crystal	space group	method	remark	formation energy [eV/atom]
SnCdSeTe	R-3m, #166	PET-OMat-S (machine-learned potential)	-	-0.4
Al2Pt2La	P4/mmm, #123	HSE06	-	-1.2
Cs4Au2PBi	Amm2	rMS-RPBEl	-	-0.4
Ga2AgLiSe3Te	P1, #1	PET-MAD-S 1.6 (machine-learned potential)	-	-0.7
LaKCsFrI6	F-43m, #216	r2SCAN	-	-1.9
Ti5ZrC6	P4/mmm, #123	r2SCAN	-	-1.0
Ta2Nb2Au	C2/m	MACE-MPA-0 (machine-learned potential)	-	0.0
Al2Ga3N3Sb2	R3m, #160	r²SCAN+rVV10+SOC	-	-0.4
Zn2V6C	I4/mmm, #139	LDA	doubtful: it includes the strain energy of another functional's geometry	-0.1
Sc4GaAl3N8	R3m	HSE06	-	-1.5
PbLi2GeTe2SSe	Cm, #8	r2SCAN	-	-0.7
Ga4V2Sc	I4/mmm, #139	SG4	-	-0.5
YNiHgSi2	I-4m2	SOGGA	-	-0.5
NiCu2SiS3Te	Cm, #8	PET-OMat-S (machine-learned potential)	-	-0.3
SnGeSi6	R3m, #160	LAK	doubtful: it includes the strain energy of another functional's geometry	0.1
PtAsO2F6	Cmmm, #65	rev-vdW-DF2	doubtful: it includes the strain energy of another functional's geometry	-1.1